At the DFT-r2SCAN level, Nb1 Ni2 (Immm) shows an average volume per atom of 12.8 Å³ per atom.
At the DFT-r2SCAN level, Al4 O2 Se3 (C2/m) shows a lowest zone-centre optic mode frequency (negative when imaginary) of -72.91 cm^-1.
At the r²SCAN+D3(BJ)-ATM level, Ge1 Mg4 O8 Si1 (P3m1) shows a lowest zone-centre optic mode frequency (negative when imaginary) of 141.1 cm^-1, an orientationally averaged electronic relative permittivity ε$_r$,∞ of 2.843, a zero-frequency electronic refractive index (directional average) of 1.686 and a refractive index difference n$_e$ − n$_o$ of 0.044.
According to DFT-PBEsol, B2PAs (Pmc21) has a calculated band gap of 0.71 eV.